DFT results

r²SCAN+rVV10 predicts that the reaction SiHCl3(g) → SiCl3* + H* (dissociative adsorption) at neighbouring atoms of two dimers in one row (bare Si and bare Si) on otherwise H-passivated Si(001)-2×1 surface (surface cell area 2.36 nm²) has a ΔE_ZPE of the intrinsic activation barrier (adsorbed state → TS) of -0.05 eV, a change in the transition-state energy on including ZPE, versus separated reactants of -0.05 eV, a change in the pre-reaction adsorption energy on including ZPE of 0.00 eV and a zero-point energy correction to the reaction energy from the separated reactants to the product of 0.02 eV.